| formula | space group | system | functional | remark | work function φ [eV] |
|---|---|---|---|---|---|
| Ru | - | slab cut parallel to the (111) plane, about 11 Å thick, with Cu for the outermost Ru | r2SCAN meta-GGA | - | 4.70 |
| VSnSSe₃ | Cm, no. 8 | 2D slab, 2 layers | DFT (PBE) | doubtful | 5.57 |
| PtSb₂ | P3̄m1, no. 164 | (101̄0)-oriented surface, 6.9 Å film | PBE+D3(BJ)-ATM+SOC | - | 4.49 |
| ZrSeTe | P3m1, no. 156 | 2D slab, 2 layers | DFT (PBEsol) | doubtful | 5.09 |
| L11 PtCu | R-3m | (10-10) surface, 6.3 Å film | BLYP | - | 4.91 |
| GeSb₂Se₂Te₂ | R3̄m, no. 166 | (101̄1)-oriented surface, 7.1 Å film | r2SCAN meta-GGA | - | 4.62 |
| MoMn | Cmmm, no. 65 | (100)-oriented surface, 9.3 Å film | DFT (PBE) | - | 3.83 |
| Ti₂VSnS₄Se₄ | - | 2D slab | DFT (PBEsol) | - | 5.59 |
| Zr3Te2S | R32 | (10-10) surface, 7.4 Å film | DFT (PBE) | - | 3.56 |
| SnGeC₂ | - | neutral vacant Ge site in a sheet, 32-atom cell | PBE+D3(BJ) | - | 4.51 |
| TiTaRuCo | P4mm, no. 99 | (110)-oriented surface, 8.6 Å film | DFT-LDA | doubtful | 4.29 |
| TlAs | F-43m | (110) surface, 13.5 Å film | DFT (PBE) | - | 4.61 |